Calculated properties

Crystal & Case & Method & Remark & Result & observed \\
\hline
P21/c MoO2(10-1) on P-4m2 AlInP2(100) [zincblende (110)] & - & r²SCAN+rVV10 & this method failed a lab check: work of separation & work of separation 1.35 J/m² & - \\
Amm2 BaTiO$_3$(010) grown on F$\bar{4}$3m TiCoSb(110) & - & r²SCAN+rVV10 & - & work of separation 2.09 J/m²; shortest distance across 1.86 Å; interface dipole -1.11 eV & - \\
Fm$\bar{3}$m TiN(100) grown on P4/nmm NdSF(001) & - & r²SCAN+rVV10 & - & shortest distance across 2.94 Å; interface dipole -1.66 eV & - \\
P4/mmm MnPt(110) grown on P4$_3$2$_1$2 Cu$_2$S(100) & - & r²SCAN+rVV10 & this method failed a lab check: work of separation & work of separation 2.14 J/m² & - \\
Nb$_3$Ga/H-terminated diamond(110) & - & r²SCAN & - & interface energy 0.87 J/m² & - \\
amorphous Si$_{0.6}$Mg$_{0.4}$O$_{1.6}$/GaN gate stack & - & r²SCAN with hybrid band edges & a learned potential made the glass; this method failed a lab check: barrier for electrons & electron barrier 3.614 eV & - \\
R$\bar{3}$m MgAl$_2$Se$_4$(0001) covered by P6$_3$/mmc MoSe$_2$(0001) & - & r²SCAN+rVV10 with HSE06 band edges & - & valence offset (film less substrate) 0.02 eV; conduction offset (film less substrate) -0.53 eV & - \\
P2$_1$/m ZrS$_3$(001) grown on R$\bar{3}$m YOF(0001) & - & r²SCAN+rVV10 & - & work of separation 0.26 J/m²; shortest distance across 2.96 Å; interface dipole 0.00 eV & - \\
β-Ga2O3/β-Al1.25In0.5Ga0.25O3 on β-Al1.25In0.5Ga0.25O3(−201) & - & a dielectric-dependent hybrid with spin–orbit coupling & this method failed a lab check: barrier for holes & hole barrier from the first layer into the second -0.054 eV & - \\
Hf/4H-SiC(000$\bar{1}$) & - & r²SCAN & - & interface energy -0.65 J/m² & - \\
Cmcm ScGe(010) grown on Fm$\bar{3}$m Pd(100) & - & r²SCAN+rVV10 & - & work of separation 3.99 J/m²; shortest distance across 2.69 Å; contact potential -2.18 eV & - \\
PtSeTe/Mo$_x$W$_{1-x}$Se$_2$ (x = 0.25) van der Waals heterostructure & - & HSE06 with r²SCAN's spin-orbit shift & - & computed lower sheet's gap 1.741 eV; computed upper sheet's gap 1.131 eV & - \\
Pm$\bar{3}$m LaPd$_3$(100) deposited on Fm$\bar{3}$m CaSe(100) & - & r²SCAN+rVV10 with HSE06 band edges & this method failed a lab check: a barrier's change between two metals on one substrate & electron barrier 1.46 eV; hole barrier 1.39 eV & - \\
F$\bar{4}$3m CdS(110) grown on Pca2$_1$ HfO$_2$(110) & - & r²SCAN+rVV10 & - & work of separation 0.97 J/m²; shortest distance across 2.17 Å; interface dipole 0.95 eV & - \\
NbB2 on ZnSe(001) & - & r²SCAN with HSE06 band edges & this method failed a lab check: a barrier's change between two contacts on one III–V crystal; this method failed a lab check: a barrier's change between two nitrides or other such compounds on Si or Ge & electron barrier 1.16 eV; hole barrier 1.13 eV & - \\
CaSi/c-BN(110) & - & r²SCAN & - & interface energy 3.04 J/m² & - \\
I4/mcm Ta2Ni(211) on Fm-3m LiH(100) & - & r²SCAN+rVV10 & - & shortest distance across 1.98 Å; interface dipole 2.79 eV & - \\
amorphous Sr0.8Ca0.2O1 on 4H-SiC & - & r²SCAN with hybrid band edges & a learned potential made the glass; this method failed a lab check: barrier for electrons & electron barrier -0.493 eV & - \\
Nb(110)–ZrO$_2$(111) (baddeleyite structure) interface & - & r²SCAN+rVV10 & this method failed a lab check: a work of adhesion's change between two substrates & work of separation 2.17 J/m²; work of adhesion (at most twice the metal's surface energy) 2.17 J/m²; contact angle 97 degrees & - \\
MgS0.4375Te0.5625/Al0.875Ga0.125P0.0625Sb0.9375 on GaSb(110) & - & HSE06 with spin–orbit coupling & - & hole barrier from the first layer into the second -1.552 eV; computed first layer's gap 2.817 eV; computed second layer's gap 1.434 eV & - \\
Sb3Zr on amorphous HfO2 & - & r²SCAN & a learned potential made the glass; this method failed a lab check: effective work function on HfO₂ & effective work function 4.281 eV & - \\
Bi(0001) on PtSi(111) (MnP structure) & - & r²SCAN+rVV10 & - & work of separation 1.01 J/m²; contact angle 0 degrees; spacing 1.92 Å & - \\
amorphous Si$_x$Ge$_{1-x}$O$_2$ (x = 0.7)/GaN gate stack & - & dielectric-dependent PBE0 & a learned potential made the glass & computed insulator gap 8.155 eV & - \\
Sc$_3$In/Ge(100) & - & r²SCAN & - & interface energy -1.69 J/m² & - \\
R-3m PdCoO2(01-12) on F-43m BN(110) & - & r²SCAN+rVV10 & - & shortest distance across 1.48 Å; interface dipole -0.65 eV & - \\
Fm$\bar{3}$m Cu(100) deposited on Pca2$_1$ ZrO$_2$(100) & - & r²SCAN+rVV10 with HSE06 band edges & this method failed a lab check: a barrier's change between two metals on one substrate & electron barrier 1.34 eV; hole barrier 4.16 eV & Cu on ZrO2: Schottky barrier for electrons 3.25 eV (ALD film on (100) Si, internal photoemission) \\
W_Ti substitutional defect at the interface between TiN(001) and Si(001) & 1.35×10¹⁴ cm⁻² & HSE06 & the contact is strongly strained; this method puts another site lower; an idealized interface; the same calculation in r2SCAN failed its lab check & energy relative to the main interface site (in place of Ti, in the first atomic layer of TiN) -0.06 eV; energy relative to the main interface site (in place of Ti, in the interior of TiN) 0.86 eV & - \\
I4/mcm Ta2Ni(101) on P21/c La2SiO5(10-1) & - & r²SCAN+rVV10 with HSE06 band edges & this method failed a lab check: a barrier's change between two metals on one substrate & electron barrier 1.92 eV; hole barrier 4.32 eV & - \\
Pm$\bar{3}$m PrMg(110) grown on R3m BaTiO$_3$(11$\bar{2}$0) & - & r²SCAN+rVV10 & this method failed a lab check: work of separation & work of separation 2.39 J/m² & - \\
Fm-3m RbH(100) on P212121 KAs(001) & - & r²SCAN+rVV10 with HSE06 band edges & - & valence offset (film less substrate) -1.86 eV; conduction offset (film less substrate) 0.70 eV & - \\
largely disordered Ca$_3$Mo on amorphous ZrO$_2$ & - & r²SCAN & a learned potential made the glass & work function of the parted electrode 2.926 eV; unrelaxed work of separation 4.089 J/m² & - \\
P2$_1$/c La$_2$SiO$_5$(100) grown on Im$\bar{3}$m Ta(100) & - & r²SCAN+rVV10 & carriers leaked into the film; an idealized interface; this method failed its lab check & inverse interface capacitance with frozen ions -3.1 m²/F; added equivalent oxide thickness with frozen ions -1.1 Å & - \\